DFT results

* hydroxylated (-111) face of monoclinic-phase HfO2 bearing 2.3 terminal and 2.3 bridging OH groups per square nanometer, C atom (bonded to O and Co) of intact adsorbed CoCp(CO)2, θ = 0.76 nm⁻²: PBEsol ΔSCF on r2SCAN+rVV10 geometries (remark: its lab check passed, but had no case like this; a bond of the surface opens; less sure, as electrons probably drifted into a level that the hole pulls down) C 1s binding energy (referenced to the vacuum level of the adsorbate-free surface, calibrated to one measured line) 291.58 eV